Calculated properties

β-Si<sub>3</sub>N<sub>4</sub>(0001) (NH<sub>2</sub>: 6.0 nm⁻², NH: 6.0 nm⁻²), band of the bend of NH bonded to two Si (the 3rd highest in wavenumber of 3 such; one mode per cell) at the reacting site after the step N-H* + HfI4 → N-HfI3* + HI, slab model with a cell area of 1.5 nm² / rev-vdW-DF2 (remark: not checked against measurements; the product may have lower forms) / infrared intensity per cell for polarization perpendicular to the surface: 5.3 km/mol
H-saturated Si(100)-2×1 (two H per dimer, one on each Si), band of the umbrella of CH3 bonded to O (mixed with the antisymmetric deformation of CH3 bonded to C; antisymmetric deformation of CH3 bonded to O; one mode per cell) at the reacting site after the step Si-H* + Hf(MeCp)2Me(OMe) → Si-Hf(MeCp)2(OMe)* + CH4, slab model with a cell area of 1.2 nm² / rev-vdW-DF2 (remark: not checked against measurements; the product may have lower forms) / infrared intensity per cell for polarization perpendicular to the surface: 0.5 km/mol
hydroxylated (101) face of α-cristobalite SiO<sub>2</sub> with 4.9 OH nm⁻² present as single silanols, band of the Si-O stretch of O bonded to Hf and Si (mixed with the Hf-O stretch of O bonded to Hf and Si; one mode per cell) at the reacting site before the step O-HfCl2(OH)* + H2O → O-HfCl(OH)2* + HCl (earlier: HfCl4 binds at O-H and loses Cl as HCl, then H2O replaces the grafted group's Cl with OH, releasing HCl), slab model with a cell area of 1.6 nm² / GGA-PBEsol (remark: not checked against measurements; rough, from few k-points) / IR intensity per cell summed over both in-plane directions: 460 km/mol
bare (110)-oriented Mo, band of the C-H stretch of CH bonded to two C, Mo and Pt (mixed with the C-H stretch of CH bonded to two C and three Mo; one mode per cell) at the reacting site after the step Pt(MeCp)Me3 → Pt(MeCp)Me2* + Me*, slab model with a cell area of 1.1 nm² / GGA-PBEsol (remark: not checked against measurements; other bonds also changed, which the equation doesn't show; the product may have lower forms) / infrared intensity per cell for polarization perpendicular to the surface: 1.0 km/mol
amorphous InGaZnO<sub>4</sub> with 6.9 OH/nm², band of the Ga-O stretch of OH bonded to Ga and Mo (one mode per cell) at the reacting site after the step O-H* + MoO2Cl2 → O-MoO2Cl* + HCl, slab model with a cell area of 1.2 nm² / rev-vdW-DF2 (remark: not checked against measurements; one small patch, and a learned potential made the glass; the product may have lower forms) / infrared intensity per cell for polarization perpendicular to the surface: 16 km/mol
bare (0001)-oriented Ru, band of the bend of CH bonded to two C and Ru (mixed with the C-C stretch of CH bonded to two C and Ru; the highest in wavenumber of 6 such; 2 modes per cell) at the reacting site before the step C5H5* → C5H4* + H* (earlier: Cp is adsorbed alone), slab model with a cell area of 1.0 nm² / r²SCAN+rVV10 (remark: not checked against measurements) / infrared intensity per cell for polarization perpendicular to the surface: 0.0 km/mol
(-111) facet of monoclinic HfO<sub>2</sub> hydroxylated to 2.3 terminal and 2.3 bridging OH sites per nm², band of the Hf-O stretch of OH bonded to two Hf (one mode per cell) at the reacting site before the step O-H* + O-MoO2Cl* → (O)2MoO2* + HCl (earlier: MoO2Cl2 binds at O-H and loses Cl as HCl), slab model with a cell area of 1.3 nm² / r²SCAN+rVV10 (remark: not checked against measurements; other bonds also changed, which the equation doesn't show; less sure, as it couples to atoms that were held) / infrared intensity per cell for polarization perpendicular to the surface: 31 km/mol
hydroxylated wurtzite ZnO(0001) slab carrying 5.6 bridging OH groups per square nanometer, band of the Zn-O stretch of OH bonded to Mo and Zn (one mode per cell) at the reacting site after the step O-H* + MoO2Cl2 → O-MoO2Cl* + HCl, slab model with a cell area of 1.1 nm² / GGA-PBEsol (remark: not checked against measurements; the slab has an unscreened polarization field; the product may have lower forms) / infrared intensity per cell for polarization perpendicular to the surface: 4.1 km/mol